crystal & space group & system & method & surface energy [J/m²] \\
\hline
MnCuInAl & P4mm & (110) surface, 6.3 Å film & DFT (PBE) & 0.95 \\